DFT results

PBEsol on r²SCAN geometries gives an excess Ni atom in non-crystalline Al2O3 (charge state +3, EF at midgap, averaged over the lowest-energy site of each cell) (remark: not checked against measurements; a learned potential made the glass; charge or spin leaves the guest in some cells; the glass settled further in some cells; this method may prefer other sites) a solution energy (against bulk Ni) of 4.56 eV and a solution energy (against a free Ni atom) of -0.90 eV.

r²SCAN gives F at a vacancy trap site in Pt in #225 (F adjacent to 12 Pt, relative to the vacancy-free host and F2 gas) (remark: not checked against measurements; run without spin, though r2SCAN would give the crystal moments) a solution energy (without zero-point energy) of 0.27 eV and a solution energy (with zero-point energy) of 0.26 eV.

r²SCAN gives an extra Ru atom in amorphous Hf2Si2O5N2 (charge +2, Fermi level at mid-gap, mean over cells' lowest sites) (remark: not checked against measurements; a learned potential made the glass) a solution energy (against bulk Ru) of 3.10 eV and a solution energy (against a free Ru atom) of -3.17 eV.

r²SCAN+rVV10 on r²SCAN geometries gives an excess Ru atom in non-crystalline HfSiO4 (q = 0, average of the lowest-energy sites of the cells) (remark: not checked against measurements; a learned potential made the glass) a solution energy (against bulk Ru) of 3.50 eV and a solution energy (against a free Ru atom) of -3.17 eV.